Calculated properties

At the DFT-r2SCAN level, the sodium technetium oxide NaTcO3 (Pm-3m) shows a density of 5.02 g cm⁻³, a decomposition energy (negative if stable) of 5 meV per atom and a N(EF) of 0.41 per eV per atom.